At the MS-PBEl level, a neutral As vacancy (site 4 of 6) in B8PAs6Sb (space group Cm) (32-atom cell) shows a calculated electronic gap between occupied and empty levels of 0.000 eV.